| Formula | Space group | System | Functional | Remark | Result |
|---|---|---|---|---|---|
| Ti1 W2 | I4/mmm | - | PBEsol | - | mass density 14.73 g/cm^3; mean nearest-neighbour distance 2.699 angstrom; lattice parameter a 3.140 angstrom; lattice parameter c 9.500 angstrom; average distance from the Ti site to its 8 nearest neighbors 2.757 angstrom |
| HfZrS2Se2 | - | sheet, +1% biaxial strain in its plane | HSE06@PBE | doubtful | ionization energy 6.41 eV |
| Co2 Ge1 Si1 | P2_1/m | keeping the Pd2GeSi lattice | PBEsol | - | density of states N(E) averaged over approximately EF ± 0.2 eV 0.855 states/eV per atom |
| Hf2 Pt1 Si4 V1 | Pm | +2% uniaxial deformation along [100] | SCAN | - | calculated VBM–CBM gap 0.00 eV |